Calculated properties

r²SCAN gives Ra2EuWO6 in Fm-3m a magnetization M of 0.70 Bohr magnetons per atom. r²SCAN gives orthorhombic Mn2Pt3Cu in Pmmm a d ln M/d ln V of 0.46 and a bulk modulus B of 189 GPa. r²SCAN gives tetragonal ThCo2Sn2 in P4/nmm a magnetization M of 0.00 Bohr magnetons per atom. r²SCAN predicts that the 193Ir Mössbauer spectrum of NbW4Ir5 in P4/mmm has an average isomer shift relative to Ir metal of 0.83 mm/s. r²SCAN predicts that VIrSi in P-6m2 has a magnetization M of 0.00 Bohr magnetons per atom. r²SCAN predicts that orthorhombic Cu10Mn2Fe3Sn5S20 in I222 has a ⟨q_Bader⟩(Cu) of 0.55 e, a ⟨q_Bader⟩(Mn) of 1.20 e, a ⟨q_Bader⟩(Fe) of 1.05 e, a ⟨q_Bader⟩(Sn) of 1.50 e and a ⟨q_Bader⟩(S) of -0.93 e. r2SCAN+rVV10 gives monoclinic RbAgYBr6 in C2 an energy above the convex hull of 63 meV/atom, a crystal binding energy relative to isolated atoms of 3.38 eV per atom and a mass per unit volume of 3.94 g/cm³. r²SCAN gives Fe5Rh in P4/mmm an average interband ε₂ between 800 and 2500 nm of 32.